Q: What does TASK on r2SCAN+rVV10 geometries give for 2H-MoTe2 (space group P63/mmc) with Ru replacing 4.17% of the Mo atoms (5.4×10²⁰ cm⁻³) (bulk layered crystal, periodic array of neutral dopants, at the undoped r2SCAN+rVV10 lattice, site symmetry mm2, no spin-orbit coupling) (remark: not checked against measurements; another form is close in energy, and other methods may prefer it; other states lie between the host-like edges)?
A: The calculated shift in bandgap energy from the undoped to the doped crystal (host-like band edges) is 0.032 eV.

Q: What does rev-vdW-DF2 give for the reaction Al(CH3)(Cp)* → Al(CH3)* + (Cp)* on Al/Cu-terminated θ-CuAl2(101) (remark: this method missed its lab check)?
A: The intrinsic activation energy of the surface step, from the adsorbed reactant is 0.20 eV.